DFT results

Formula  Functional  Remark  Harmonic Gibbs free energy of adsorption at 10 Pa and 200 °C [eV]  Harmonic Gibbs free energy of adsorption at 10 Pa and 300 °C [eV]  Harmonic Gibbs free energy of adsorption at 10 Pa and 400 °C [eV]
CpH adsorbed on Al/Cu-terminated η2-CuAl(001) (axes b < c < a)  rev-vdW-DF2  this method missed its lab check on binding energies  -0.27  0.01  0.29